Q: What does r2SCAN give for Lu2Pt2O7 (Fd-3m) (gap: own, wavelength: 295, thickness: 500)?
A: The theoretical height of the onset of absorption above the band gap is 0.56 eV, the theoretical Kane energy of the transition across the least direct gap is 0.03 eV, the refractive index at 295 nm is 3.26 and the birefringence at 295 nm is 0.000.

Q: What does an independent-particle absorption spectrum (r²SCAN, shifted to HSE06's gap) give for CuNbO3 (C2/m)?
A: The theoretical height of the onset of absorption above the band gap is 0.03 eV, the birefringence at 589 nm is 0.287 and the refractive index at 589 nm is 2.63.

Q: What does an independent-particle absorption spectrum (r²SCAN, shifted to HSE06's gap) give for wurtzite-derived Zn2PN3 (gap: HSE06, wavelength: 589, thickness: 500)?
A: The theoretical height of the onset of absorption above the band gap is 0.88 eV, the refractive index at 589 nm is 2.18 and the birefringence at 589 nm is 0.009.

Task: estimate the an independent-particle absorption spectrum (r²SCAN, shifted to HSE06's gap) result for cadmium orthosilicate (Cd2SiO4) (R-3).
Answer: theoretical height of the onset of absorption above the band gap 0.48 eV, birefringence at 589 nm 0.025 and refractive index at 589 nm 1.74
Experimentally, Cd2SiO4 (Fddd) has a size of the birefringence of 0.014 (at 589 nm).

Q: What does an independent-particle absorption spectrum (r²SCAN, shifted to HSE06's gap) give for beta-hafnium molybdate (C2/c) (gap: HSE06, wavelength: 589, thickness: 500)?
A: The theoretical height of the onset of absorption above the band gap is 0.14 eV, the refractive index at 589 nm is 2.23 and the birefringence at 589 nm is 0.171.

Task: estimate the an independent-particle absorption spectrum (r²SCAN, shifted to HSE06's gap) result for LiBiSi2O6 (C2/c).
Answer: theoretical height of the onset of absorption above the band gap 0.03 eV, birefringence at 589 nm 0.085 and refractive index at 589 nm 1.86

Task: estimate the an independent-particle absorption spectrum (r²SCAN, shifted to HSE06's gap) result for Mg2PN3 (Cmc21).
Answer: theoretical height of the onset of absorption above the band gap 0.90 eV, birefringence at 589 nm 0.016 and refractive index at 589 nm 1.99

Q: What does an independent-particle absorption spectrum (r²SCAN, shifted to HSE06's gap) give for CdTi(BO3)2 (R-3)?
A: The theoretical height of the onset of absorption above the band gap is 0.18 eV, the birefringence at 589 nm is 0.106 and the refractive index at 589 nm is 2.02.

Q: What does an independent-particle absorption spectrum (r²SCAN, shifted to G0W0's gap) give for Sr2TmNbO6 (Imm2) (gap: G0W0, wavelength: 193, thickness: 500) (remark: 4f levels left out)?
A: The theoretical height of the onset of absorption above the band gap is 0.34 eV, the refractive index at 193 nm is 2.82 and the birefringence at 193 nm is 0.110.

Q: What does an independent-particle absorption spectrum (r²SCAN+rVV10, shifted to HSE06's gap) give for chalcopyrite ZnGeP2 (I-42d)?
A: The theoretical height of the onset of absorption above the band gap is 0.60 eV, the birefringence at 589 nm is 0.046 and the refractive index at 589 nm is 3.57.
In the lab, it shows a size of the birefringence of 0.0397 (single crystal, long-infrared value) and a refractive index of 3.09 (chalcopyrite).

Task: estimate the an independent-particle absorption spectrum (r²SCAN, shifted to HSE06's gap) result for Lu2MoO6 (C2/c) (gap: HSE06, wavelength: 589, thickness: 500).
Answer: theoretical height of the onset of absorption above the band gap 0.59 eV, refractive index at 589 nm 2.24 and birefringence at 589 nm 0.127

Task: estimate the an independent-particle absorption spectrum (r²SCAN, shifted to HSE06's gap) result for Hg3GeO4 (P1) (gap: HSE06, wavelength: 589, thickness: 500).
Answer: theoretical height of the onset of absorption above the band gap 0.53 eV, refractive index at 589 nm 2.21 and birefringence at 589 nm 0.488

Task: estimate the an independent-particle absorption spectrum (r²SCAN, shifted to HSE06's gap) result for Cu2BeGeS4 (I-42m) (gap: HSE06, wavelength: 589, thickness: 500).
Answer: theoretical height of the onset of absorption above the band gap 0.12 eV, refractive index at 589 nm 2.87 and birefringence at 589 nm 0.220

Q: What does an independent-particle absorption spectrum (r²SCAN, shifted to HSE06's gap) give for CdZn2Te3 (Cc)?
A: The theoretical height of the onset of absorption above the band gap is 0.04 eV.

Task: estimate the an independent-particle absorption spectrum (r²SCAN+rVV10, shifted to HSE06's gap) result for InAlO3 (P63/mmc).
Answer: theoretical height of the onset of absorption above the band gap 0.35 eV, birefringence at 589 nm 0.043 and refractive index at 589 nm 1.87

Task: estimate the an independent-particle absorption spectrum (r²SCAN, shifted to HSE06's gap) result for KNaNbOF5 (P4/nmm).
Answer: theoretical height of the onset of absorption above the band gap 0.12 eV, birefringence at 589 nm 0.137 and refractive index at 589 nm 1.50